First-principles data

(100) face of Cu2O with 5.6 bridging OH groups per square nanometer, as a model of natively oxidized copper, against amorphous SiO2 with 4.1 OH groups per square nanometer, initial uptake of HfCl4 with no inhibitor, precursor at 10 Pa | transition-state theory on rev-vdW-DF2//r2SCAN+rVV10 (no better than guessing on published processes) (remark: this method missed its lab check on sticking probabilities; first steps on ideal surfaces, not a film's selectivity; one patch of a glass that a learned potential made; the slab has a lower form; this approach missed its lab check on selectivity) | log10(rate on oxidised Cu / rate on SiO2) at 150 °C: 0.0 | log10(rate on oxidised Cu / rate on SiO2) at 250 °C: 0.3 | log10(rate on oxidised Cu / rate on SiO2) at 350 °C: 0.7